Crystal, Space group, Case, Functional, Remark, Result
MgMnIrPt, F-43m, -, r2SCAN, not the ground state, electronic DOS in a window of about ±0.2 eV centered on the Fermi energy 0.525 states/eV per atom; mean Fermi velocity ⟨vF⟩ 4.427 10⁵ m/s; spin polarization near the Fermi level 44.63 %; Voigt–Reuss–Hill shear modulus 73.19 GPa; modulus of elasticity (Hill average) 191.6 GPa; C11 218.4 GPa
CeCuCd, P-62m, -, HSE12s, -, electronic DOS in a window of about ±0.2 eV centered on the Fermi energy 0.681 states/eV per atom; spin polarization near the Fermi level 16.86 %; maximum site-projected spin moment 1.063 Bohr magnetons
YbPd5Al2, I4/mmm, -, r2SCAN, doubtful, electronic DOS in a window of about ±0.2 eV centered on the Fermi energy 0.329 states/eV per atom
PtBiSe, Pmn21, shear strain of +1.5% between the [001] and [100] directions, PBEsol, -, electronic DOS in a window of about ±0.2 eV centered on the Fermi energy 0.534 states/eV per atom; E_strain 0.399 meV atom⁻¹; stress in shear 0.359 GPa